Q: What does DFT-r2SCAN give for AlN in P6_3mc, hexagonal (hexagonal wurtzite, compressive loading parallel to [10-10], cell otherwise free to deform)?
A: The lowest phonon frequency (over a small supercell's wavevectors without the translations, negative if imaginary, at 12% compressive strain) is 4.71 THz.

Q: What does DFT-r2SCAN give for Ga2O3 in C2/m (β-gallia-type structure, axes b < c < a, β = 104°, in biaxial tension in (001), equal strains in the plane, free along its normal)?
A: The lowest phonon frequency (over a small supercell's wavevectors without the translations, negative if imaginary, at 4% biaxial strain) is 3.29 THz.

Q: What does DFT-r2SCAN give for Al in Fm-3m, cubic (pulled along [111] under a steady isostatic pressure of 8 GPa, otherwise free to deform, stress and strain zeroed after pressurization) (remark: past the first instability in r2SCAN)?
A: The lowest phonon frequency (over a small supercell's wavevectors without the translations, negative if imaginary, at 20% tensile strain) is -1.84 THz and the lowest phonon frequency (over a small supercell's wavevectors without the translations, negative if imaginary, at 22.5% tensile strain) is -2.58 THz.

Q: What does DFT-r2SCAN give for TiN in Fm-3m, cubic (under [210] uniaxial tensile stress)?
A: The lowest phonon frequency (over a small supercell's wavevectors without the translations, negative if imaginary, at 7.5% tensile strain) is 2.16 THz and the lowest phonon frequency (over a small supercell's wavevectors without the translations, negative if imaginary, at 10% tensile strain) is 0.90 THz.

Q: What does DFT-r2SCAN give for RuAl in Pm-3m, cubic (under uniaxial strain perpendicular to (111), in-plane lattice parameters fixed) (remark: run without spin, though a magnetic state lies lower at the highest stress; past the first instability in r2SCAN)?
A: The lowest phonon frequency (over a small supercell's wavevectors without the translations, negative if imaginary, at 18% tensile strain) is -1.41 THz.

Task: estimate the DFT-r2SCAN result for Ir in Fm-3m (in compression along [111], other stresses relaxed).
Answer: lowest phonon frequency (over a small supercell's wavevectors without the translations, negative if imaginary, at 8% compressive strain) 1.91 THz

Task: estimate the DFT-r2SCAN result for Rh in Fm-3m, cubic (pure shear stress on the (111) plane in the [11-2] direction).
Answer: lowest phonon frequency (over a small supercell's wavevectors without the translations, negative if imaginary, at 12.2% shear strain) 1.08 THz

Task: estimate the DFT-r2SCAN result for CoSi2 in Fm-3m, cubic (cubic fluorite phase, [210] tensile loading, zero lateral and shear stresses).
Answer: lowest phonon frequency (over a small supercell's wavevectors without the translations, negative if imaginary, at 7.5% tensile strain) 2.02 THz and lowest phonon frequency (over a small supercell's wavevectors without the translations, negative if imaginary, at 10% tensile strain) 1.03 THz